Simulation summary

r²SCAN predicts that Rh₂Sn (Pnma) has a nearest neighbours (Rh–Sn) of 2.64 Å.

r2SCAN+U gives BFeO₄Zn (Pmc2₁) an electrons per atom (filled shells, Zn 3d) of 9.9, a band centre from the valence band top (filled shells, Zn 3d) of -4.18 eV, an electrons per atom (filled shells, Fe 3d) of 5.6, a band centre from the valence band top (filled shells, Fe 3d) of -6.04 eV, an electrons per atom (filled shells, B 2p) of 1.0 and a band centre from the valence band top (filled shells, B 2p) of -5.26 eV.

r2SCAN+rVV10 predicts that NaSnBrCl2 (P21/m) has a mean Bader basin volume (Na) of 10.2 Å³, a mean Bader basin volume (Sn) of 23.8 Å³, a mean Bader basin volume (Br) of 43.4 Å³ and a mean Bader basin volume (Cl) of 30.0 Å³.

r2SCAN+U shifted to the HSE06 gap predicts that BeFe2PaO6 (P1) has a refractive index at long wavelengths of 2.21, an electronic permittivity of 4.89, a refractive index at 589 nm of 2.43, a birefringence at long wavelengths of 0.194, a birefringence at 589 nm of 0.432 and an onset of direct absorption at 1 per μm of 1.92 eV.

r²SCAN gives the 193Ir Mössbauer spectrum of Ti2NiIrCu2Al2 (P-4m2) an isomer shift against Ir metal (Ir) of 1.44 mm/s.

r²SCAN gives Hg₃Zr₅ (P4/mmm) a reflectance (450 nm) of 51 %, a reflectance (550 nm) of 53 %, a reflectance (633 nm) of 53 % and a reflectance (650 nm) of 53 %.

HSE gives O₄TiV (Pmn2₁) a calculated band gap of 2.48 eV.

HSE predicts that ErK₂Se₄Tb (P2/m) (remark: 4f levels left out) has a calculated least direct gap of 2.70 eV.

r²SCAN gives CrKO₄Tl (Cmcm) an electron mass (along a) of 0.61 m_e, an electron mass (along b) of 1.7 m_e and an electron mass (along c) of 1.8 m_e.

r²SCAN predicts that Ba₃O₈Ta₂ (R-3m) has a hole mass (in the ab plane) of 5.1 m_e and a hole mass (along c) of 3.5 m_e.

r²SCAN predicts that Au₂CuZn₄ (R-3m) has a calculated band gap of 0.00 eV.

r²SCAN gives Ba₂Pd₆SbSi (R-3m) an elastic constant (C11) of 127 GPa, an elastic constant (C12) of 74.5 GPa, an elastic constant (C13) of 61.3 GPa, an elastic constant (C33) of 117 GPa, an elastic constant (C44) of 14.6 GPa and an elastic constant (C14) of -17.0 GPa.

r2SCAN+rVV10 predicts that C₁₂H₁₀Co₂O₁₁S₂ (C2/c) has a site moments (Co) of 2.56 μB.

r²SCAN predicts that PSeYZr (R3m) has a mean interband ε2 from 800 to 2500 nm of 33.

r2SCAN+rVV10 gives Rb4Dy3NpS8 (R-3m) a formation energy of -2.12 eV/atom.

r²SCAN predicts that Ca₂Ge₄MgNi₃ (P-4m2) has a nearest neighbours (Ni–Ge) of 2.35 Å, a nearest neighbours (Mg–Ge) of 2.57 Å and a nearest neighbours (Ca–Ge) of 3.12 Å.

r²SCAN predicts that NaO₅PtS (C2/c) has a nearest neighbours (S–O) of 1.45 Å, a nearest neighbours (Pt–O) of 1.89 Å and a nearest neighbours (Na–O) of 2.36 Å.

r2SCAN+rVV10 gives Ag₂Cl₇CsRb₂ (I4/mmm) a states at the Fermi level per eV per atom of its element (Ag 4d) of 0.38 and a states at the Fermi level per eV per atom of its element (Cl 3p) of 0.20.

r²SCAN gives Ca₂Ni₂Rh (Immm) an elastic constant (C11) of 184 GPa, an elastic constant (C12) of 84.2 GPa, an elastic constant (C13) of 34.0 GPa, an elastic constant (C22) of 149 GPa, an elastic constant (C23) of 40.6 GPa and an elastic constant (C33) of 123 GPa.

r²SCAN gives VNi5Pt2 (Pbam) a mean Bader charge (V) of 1.29 e, a mean Bader charge (Ni) of 0.09 e and a mean Bader charge (Pt) of -0.86 e.

r²SCAN predicts that HfO₈P₂Yb (C2/m) has a formation energy of -3.01 eV/atom.

r²SCAN gives Cu₂Sb₂Y (Cmcm) a mean Bader charge (Y) of 1.68 e, a mean Bader charge (Cu) of -0.10 e and a mean Bader charge (Sb) of -0.74 e.

r2SCAN+U predicts that wolframite-type FeO₄V (P2/c) has a nearest neighbours (V–O) of 1.74 Å and a nearest neighbours (Fe–O) of 1.93 Å.

r²SCAN predicts that GdRu2Al10 (Cmcm) has a mean Bader basin volume (Gd) of 17.8 Å³, a mean Bader basin volume (Ru) of 37.2 Å³ and a mean Bader basin volume (Al) of 11.8 Å³.

r2SCAN+rVV10 predicts that GeRb₄Se₆W (P1) has a mean Bader charge (Rb) of 0.81 e, a mean Bader charge (Ge) of 0.77 e, a mean Bader charge (W) of 1.28 e and a mean Bader charge (Se) of -0.89 e.

r²SCAN gives Nd2Co2Al (Immm) a permittivity at 633 nm (ε1) of -3.6 and a permittivity at 633 nm (ε2) of 20.

r2SCAN+rVV10 predicts that Cs2TaSeCl5 (I4mm) has a formation energy of -1.93 eV/atom.

r²SCAN gives O₃SSr (P2₁/m) an energy above hull of 71 meV/atom, a cohesive energy of 5.01 eV/atom and a density of 3.94 g/cm³. In experiments on O3SSr (orthorhombic), the density is 3.9 g/cm³.

r2SCAN+rVV10 gives Ba₆FNSn₂ (Fm-3m) a states at the Fermi level per eV per atom of its element (Ba 5d) of 0.028, a states at the Fermi level per eV per atom of its element (Sn 5s) of 0.00, a states at the Fermi level per eV per atom of its element (Sn 5p) of 0.009, a states at the Fermi level per eV per atom of its element (N 2p) of 0.00 and a states at the Fermi level per eV per atom of its element (F 2p) of 0.00.

r²SCAN gives Sc3VC3 (Cmcm) (remark: metallic, and in good metals electrons carry most of the heat) a bulk over shear modulus of 1.71, a longitudinal sound speed of 8.09 km/s, a transverse sound speed of 4.64 km/s, a mean sound speed of 5.15 km/s, a Debye temperature of 640 K and a minimum lattice thermal conductivity of 1.7 W/(m K).

r2SCAN+rVV10 predicts that Ba₂Sb (I4/mmm) has an interband ε2 (0.5 eV) of 2.7, an interband ε2 (0.75 eV) of 5.8, an interband ε2 (1 eV) of 4.1, an interband ε2 (1.25 eV) of 4.0, an interband ε2 (1.5 eV) of 4.6 and an interband ε2 (2 eV) of 7.2.

r²SCAN gives B₂V₃ (P4/mbm) a states at the Fermi level per eV per atom of its element (V 3d) of 0.44 and a states at the Fermi level per eV per atom of its element (B 2p) of 0.058.